Compound & System & Method & Remark & Transition level above valence band of InAs (+1/0) [eV] & Transition level above valence band of InAs (0/-1) [eV] \\
\hline
In vacancy in the interface region of HfO$_2$ on In-terminated InAs(001) & 0.2 Å in from the HfO$_2$-covered, cation-terminated bottom (001) surface of InAs, interface 2, site coordinated to 2 As and 3 O & TASK & one site in one model; one charge is only metastable; includes a wider rearrangement of the stack; the carrier is trapped on other atoms nearby; the defect moves or rebonds away from this site; not converged with the cell's size; the same calculation in HSE06 missed its lab check & 1.07 & -0.33 \\